Computed values

DFT (r2SCAN) gives La₄RhGa₃ [Pmm2, #25] a magnetic polarization J of 0.022 T and a Fermi-level spin polarization of 8 %.

DFT (r2SCAN) gives tin-119 Mössbauer spectra of Y₃FeAl₃Sn₂ [P6̄2m, #189] an isomeric shift of Sn referred to CaSnO₃ or SnO₂ of 1.78 mm/s, a Sn quadrupole splitting of 1.01 mm/s, an electric field gradient Vzz at Sn of -12.2 ×10²¹ V/m² and an EFG asymmetry parameter η at the Sn site of 0.00.